Calculated properties

Crystal & Space group & Theory & Bulk modulus [GPa] \\
\hline
cobalt nickel boride Co$_2$NiB$_2$ & Cmmm, no. 65 & r²SCAN & 253 \\
Mn$_2$AlO$_5$(OH) & Pmn2$_1$, no. 31 & r²SCAN & 213 \\